Within r2SCAN+rVV10, AgBr<sub>4</sub>HgK in P2<sub>1</sub>/m, No. 11 is found to have a Hg–Br nearest-neighbor distance of 2.56 Å, an Ag–Br nearest-neighbor distance of 2.66 Å and a K–Br nearest-neighbor distance of 3.28 Å.
Within r2SCAN+rVV10, Br<sub>4</sub>ORbU in C2/m, No. 12 is found to have a U–O nearest-neighbor distance of 2.06 Å, a U–Br nearest-neighbor distance of 2.73 Å and a Rb–Br nearest-neighbor distance of 3.47 Å.
Within r2SCAN+rVV10, MgIn2Po4 in I-42m is found to have a Mg–Po nearest-neighbor distance of 2.89 Å and an In–Po nearest-neighbor distance of 2.91 Å.
Within r2SCAN+rVV10, C5H5N5O in P21/c is found to have a H–N nearest-neighbor distance of 1.02 Å, a C–H nearest-neighbor distance of 1.08 Å, a C–O nearest-neighbor distance of 1.25 Å and a C–N nearest-neighbor distance of 1.32 Å.
CaCuPdSr in Amm2, No. 38 was studied in r2SCAN, where its Pd–Cu nearest-neighbor distance equals 2.58 Å, its Ca–Cu nearest-neighbor distance equals 3.02 Å and its Sr–Pd nearest-neighbor distance equals 3.17 Å.
Within r2SCAN, GaIr<sub>2</sub>Zn<sub>5</sub> in Immm, No. 71 is found to have an Ir–Ga nearest-neighbor distance of 2.49 Å and an Ir–Zn nearest-neighbor distance of 2.51 Å.
Ge<sub>2</sub>I<sub>7</sub>K<sub>3</sub> in I4/mmm, No. 139 was studied in r2SCAN+rVV10, where its Ge–I nearest-neighbor distance equals 2.88 Å and its K–I nearest-neighbor distance equals 3.46 Å.
Within r2SCAN+rVV10, Ba<sub>2</sub>Bi<sub>2</sub>Pd in C2/m, No. 12 is found to have a Pd–Bi nearest-neighbor distance of 2.85 Å and a Ba–Bi nearest-neighbor distance of 3.48 Å.
Within r2SCAN, AgAl<sub>2</sub>MgSc<sub>4</sub> in R-3m, No. 166 is found to have a Sc–Ag nearest-neighbor distance of 2.89 Å, a Sc–Al nearest-neighbor distance of 2.92 Å and a Sc–Mg nearest-neighbor distance of 3.01 Å.
Ag<sub>4</sub>Au<sub>4</sub>Mg in I4/mmm, No. 139 was studied in r2SCAN, where its Mg–Au nearest-neighbor distance equals 2.86 Å and its nearest-neighbour spacing d(Ag–Ag) equals 2.88 Å.
Ga<sub>3</sub>ScZr in Cmcm, No. 63 was studied in r2SCAN, where its nearest-neighbour spacing d(Ga–Ga) equals 2.43 Å, its Zr–Ga nearest-neighbor distance equals 2.85 Å and its Sc–Ga nearest-neighbor distance equals 2.94 Å.
Within r2SCAN, Ge<sub>5</sub>La<sub>2</sub>Ru<sub>3</sub> in Ibam, No. 72 is found to have a Ru–Ge nearest-neighbor distance of 2.48 Å and a La–Ge nearest-neighbor distance of 3.04 Å.
Fe<sub>2</sub>MnV in P4/mmm, No. 123 was studied in r2SCAN, where its Mn–Fe nearest-neighbor distance equals 2.51 Å and its V–Fe nearest-neighbor distance equals 2.51 Å.
AsLa<sub>2</sub>Rh<sub>4</sub>Sb<sub>3</sub> in P-4m2, No. 115 was studied in r2SCAN, where its Rh–As nearest-neighbor distance equals 2.54 Å, its Rh–Sb nearest-neighbor distance equals 2.54 Å and its La–Sb nearest-neighbor distance equals 3.37 Å.
Within r2SCAN, AlCr2S4 in Fd-3m is found to have an Al–S nearest-neighbor distance of 2.28 Å and a Cr–S nearest-neighbor distance of 2.45 Å.
LaS<sub>6</sub>Y<sub>4</sub> in Cmcm, No. 63 was studied in r2SCAN, where its Y–S nearest-neighbor distance equals 2.72 Å and its La–S nearest-neighbor distance equals 2.87 Å.
BiO<sub>8</sub>PaV<sub>2</sub> in I-4m2, No. 119 was studied in r2SCAN, where its V–O nearest-neighbor distance equals 1.71 Å, its Pa–O nearest-neighbor distance equals 2.20 Å and its Bi–O nearest-neighbor distance equals 2.35 Å.
Within r2SCAN, Ir<sub>3</sub>Ni in P-6m2, No. 187 is found to have a Ni–Ir nearest-neighbor distance of 2.57 Å and a nearest-neighbour spacing d(Ir–Ir) of 2.71 Å.
Au<sub>4</sub>CuZn<sub>3</sub> in I4/mmm, No. 139 was studied in r2SCAN, where its Au–Zn nearest-neighbor distance equals 2.70 Å and its Cu–Au nearest-neighbor distance equals 2.71 Å.
Within r2SCAN+rVV10, K<sub>2</sub>SbSe<sub>4</sub>Y in P2/m, No. 10 is found to have an Y–Se nearest-neighbor distance of 2.88 Å, a Sb–Se nearest-neighbor distance of 2.89 Å and a K–Se nearest-neighbor distance of 3.26 Å.
Within r2SCAN, Ge<sub>3</sub>Hf<sub>2</sub>N<sub>3</sub>Ti<sub>4</sub> in C2/c, No. 15 is found to have a Ti–N nearest-neighbor distance of 2.12 Å, a Hf–N nearest-neighbor distance of 2.21 Å and a Ti–Ge nearest-neighbor distance of 2.70 Å.
Within r2SCAN, Sr3Ni6As4P2 in Immm is found to have a Ni–P nearest-neighbor distance of 2.18 Å, a Ni–As nearest-neighbor distance of 2.33 Å, a Sr–Ni nearest-neighbor distance of 3.20 Å and a Sr–As nearest-neighbor distance of 3.21 Å.
C<sub>3</sub>S<sub>3</sub>Ta<sub>4</sub>V<sub>2</sub> in C2/c, No. 15 was studied in r2SCAN, where its V–C nearest-neighbor distance equals 2.12 Å, its Ta–C nearest-neighbor distance equals 2.15 Å and its V–S nearest-neighbor distance equals 2.54 Å.
tetragonal ordered Rb0.5K0.5Br in No. 123 was studied in r2SCAN+rVV10, where its K–Br nearest-neighbor distance equals 3.35 Å and its Rb–Br nearest-neighbor distance equals 3.35 Å.
Within r2SCAN+rVV10, C<sub>8</sub>H<sub>17</sub>N<sub>3</sub>O<sub>4</sub>S<sub>2</sub> in P2<sub>1</sub>, No. 4 is found to have a C–H nearest-neighbor distance of 1.08 Å, a C–N nearest-neighbor distance of 1.33 Å, an O–S nearest-neighbor distance of 1.45 Å and a N–S nearest-neighbor distance of 1.60 Å.
Mg2TeSe in I-42d was studied in r2SCAN+rVV10, where its Mg–Se nearest-neighbor distance equals 2.58 Å and its Mg–Te nearest-neighbor distance equals 2.78 Å.
Within r2SCAN+U, CrTa2O6 in P21/c is found to have a Ta–O nearest-neighbor distance of 1.95 Å and a Cr–O nearest-neighbor distance of 2.05 Å.
Within r2SCAN, CaMg<sub>14</sub>O<sub>16</sub>Zn in Pmmm, No. 47 is found to have a Mg–O nearest-neighbor distance of 2.01 Å, a Zn–O nearest-neighbor distance of 2.01 Å and a Ca–O nearest-neighbor distance of 2.14 Å.
In2USnCl8 in P-1 was studied in r2SCAN+rVV10, where its U–Cl nearest-neighbor distance equals 2.57 Å, its Sn–Cl nearest-neighbor distance equals 2.77 Å and its In–Cl nearest-neighbor distance equals 2.83 Å.
Within r2SCAN+U, Ce<sub>5</sub>O<sub>12</sub>V<sub>2</sub> in P1, No. 1 is found to have a V–O nearest-neighbor distance of 1.79 Å and a Ce–O nearest-neighbor distance of 2.32 Å.
Within r2SCAN+U, MnO<sub>8</sub>W<sub>2</sub>Y in P-1, No. 2 is found to have a W–O nearest-neighbor distance of 1.78 Å, a Mn–O nearest-neighbor distance of 2.07 Å and an Y–O nearest-neighbor distance of 2.18 Å.
FePd<sub>9</sub>Te<sub>2</sub> in P4/mmm, No. 123 was studied in r2SCAN, where its Fe–Pd nearest-neighbor distance equals 2.71 Å, its nearest-neighbour spacing d(Pd–Pd) equals 2.71 Å and its Pd–Te nearest-neighbor distance equals 2.83 Å.